Computed values

Compound; Symmetry; Case; experiment; Functional; Result
tetragonal W₂RhCo; I4/mmm, #139; Ru on the Co site (Ru_Co), on 1 of 8 sublattice sites; -; PBEsol; D(E) averaged from about 0.4 eV below to about 0.4 eV above EF 0.623 states/eV per atom
cubic Fe₅Si₃; Im-3m, #229; -; Fe5Si3 (D8_8 (Mn5Si3 type), P63/mcm): ordered moment = 1.55 μB (for Fe, 0 K, 6g site); PBEsol; "D(E) averaged from about 0.4 eV below to about 0.4 eV above EF 0.629 states/eV per atom; spin polarisation near the Fermi level 24.98 %; maximum site-projected spin moment 2.399 μB; MAE per atom (> 0 for easy axis) 0.000 meV atom⁻¹; E_MCA/V (easy axis positive) 0.000 MJ/m³; M_orb for the most magnetic atomic species 0.001 μB"
Y8GaGe3Te4; R-3m; neutral Te-on-Y antisite (next to 3 Ge and 3 Te), 32-atom cell; -; r2SCAN+SOC; D(E) averaged from about 0.4 eV below to about 0.4 eV above EF 0.365 states/eV per atom
hexagonal Ca₂MgZn₃; P6₃/mmc, #194; neutral antisite Zn on the Ca sublattice (Zn_Ca), 36 atoms per supercell; -; SOGGA11; D(E) averaged from about 0.4 eV below to about 0.4 eV above EF 0.523 states/eV per atom
tetragonal PtPdCu₆; P4/mmm, #123; Ni on the Pd site (Ni_Pd), on 1 of 4 sublattice sites; -; PBEsol; D(E) averaged from about 0.4 eV below to about 0.4 eV above EF 0.498 states/eV per atom
trigonal Mo₂Al; P-3m1, #164; -; -; LDA; D(E) averaged from about 0.4 eV below to about 0.4 eV above EF 0.504 states/eV per atom
monoclinic YAsO; Cm, #8; Cl on the O site (Cl_O), on 1 of 10 sublattice sites; -; HSE06; D(E) averaged from about 0.4 eV below to about 0.4 eV above EF 0.118 states/eV per atom
ZnCr2Te4; Fd-3m; neutral Zn vacancy, 28-atom cell; -; LDA; "D(E) averaged from about 0.4 eV below to about 0.4 eV above EF 0.363 states/eV per atom; spin polarisation near the Fermi level 53.25 %; cell spin magnetic moment 22.53 μB; maximum site-projected spin moment 2.986 μB"
tetragonal Sc₄BiTe₃; I4/mmm, #139; Mn on the Bi site (Mn_Bi), on 1 of 4 sublattice sites; -; r²SCAN; D(E) averaged from about 0.4 eV below to about 0.4 eV above EF 0.561 states/eV per atom
Cu5Zn6; Immm; -; -; HSE06; D(E) averaged from about 0.4 eV below to about 0.4 eV above EF 0.240 states/eV per atom
hexagonal Sc₄GeN₃; P6₃/mmc, #194; Sn on the Ge site (Sn_Ge), Sn doping level: 25%; -; vdW-DF-cx; D(E) averaged from about 0.4 eV below to about 0.4 eV above EF 0.194 states/eV per atom
tetragonal MoRh₃Al₂; P4/mmm, #123; -; -; HSE06; D(E) averaged from about 0.4 eV below to about 0.4 eV above EF 0.242 states/eV per atom
V₂Te₃; -; two-dimensional (2D) nanosheet; -; WC; D(E) averaged from about 0.4 eV below to about 0.4 eV above EF 0.683 states/eV per atom
tetragonal VSi₂ (vanadium disilicide); I4/mmm, #139; neutral Si vacancy (Vac_Si), 27 atoms per supercell; -; optB88-vdW; D(E) averaged from about 0.4 eV below to about 0.4 eV above EF 0.583 states/eV per atom
Sr8AuN4; R-3m; Ba substituting for Sr (site 1 of 2), 1 in 16; -; PBEsol; D(E) averaged from about 0.4 eV below to about 0.4 eV above EF 0.272 states/eV per atom
trigonal ZrTi₄S₁₀; P-3m1, #164; neutral interstitial O (Oᵢ), 45 atoms per supercell; -; rVV10; D(E) averaged from about 0.4 eV below to about 0.4 eV above EF 0.265 states/eV per atom